{"compound": "Ti3TaNb2W3Al3", "space_group": "Cmm2", "method": "HSE06 hybrid DFT", "atomic volume [Å^3/atom]": 16.4}
{"compound": "Rb₃AuI₂", "space_group": "I4/mmm", "method": "GGA-PBEsol", "atomic volume [Å^3/atom]": 46.3}
{"compound": "SrPt₂Hg₃", "space_group": "P6/mmm", "method": "r2SCAN meta-GGA", "atomic volume [Å^3/atom]": 22.7}
{"compound": "Zr₂SiGeO₈", "space_group": "I4̄m2", "method": "SevenNet-l3i5 (machine-learned potential)", "atomic volume [Å^3/atom]": 11.8}
{"compound": "Na₂LiInBr₂Cl₄", "space_group": "P1", "system": "+1.6% [100] uniaxial strain", "method": "r2SCAN meta-GGA", "atomic volume [Å^3/atom]": 26.7}
{"compound": "Ca₄Ni", "space_group": "Pm3̄m", "method": "LAK", "atomic volume [Å^3/atom]": 35.9}
{"compound": "K₂VI₃F", "space_group": "Immm", "method": "DFT-LDA", "atomic volume [Å^3/atom]": 29.1}
{"compound": "Ir₆Ge₂Si", "space_group": "P6̄", "method": "DFT-LDA", "atomic volume [Å^3/atom]": 14.3}
{"compound": "ordered InAs₀.₈Sb₀.₂", "space_group": "R3m", "system": "pressure: 2 GPa", "method": "optB88-vdW", "atomic volume [Å^3/atom]": 29.6}
{"compound": "Ga2AlP3", "space_group": "P63mc", "method": "GGA-PBEsol", "atomic volume [Å^3/atom]": 20.2}
{"compound": "MoAu₆Zn", "space_group": "P4/mmm", "method": "GGA-PBEsol", "atomic volume [Å^3/atom]": 16.6}
{"compound": "KCuCl₂", "space_group": "I4̄2d", "system": "-0.75% equibiaxial strain in (001)", "method": "r2SCAN+D4", "atomic volume [Å^3/atom]": 23.4}